{"compound": "amorphous SiO2 surface with an OH density of 4.1 nm⁻²", "system": "MoO2Cl2 adsorbed on a full inhibitor layer of butyltrihydroxysilane (bound by Si(nBu)(OH)3 + H* → SiC4H11O2* + H2O; 2.8 per nm²), less one molecule per cell,, lateral cell area: 1.45 nm²", "method": "r2SCAN+rVV10", "remark": "not checked against measurements; one patch of a glass that a learned potential made; the slab has a lower form", "molecular adsorption energy, E(surface + molecule) − E(surface) − E(molecule) [eV]": -1.05}